Compound  Case  Theory  Remark  Initial-state contribution to the O 1s binding energy shift from the average over O atoms in the defect-free film [eV]  Initial-state contribution to the O 1s binding energy shift, referenced to the same atom with no defect present [eV]
amorphous InGaZnO4  O atom (bonded to 1 In and 2 Zn; 3.53 Å from the defect) at interstitial H (charge +1; as a hydroxyl; nearest metals Ga at 2.5 Å, Zn at 2.5 Å, Zn at 2.5 Å, Zn at 2.6 Å and Ga at 3.0 Å)  r²SCAN  not checked against measurements; a learned potential made the glass; without the cell's charged background, about 0.2 eV higher per unit of positive charge; with the core hole its sign may differ  -0.69  -0.03